Simulation summary

formula  space group  system  functional  γ_surf [J m⁻²]
MgZnSe2  I-42d  (102) surface  DFT (r2SCAN)  0.48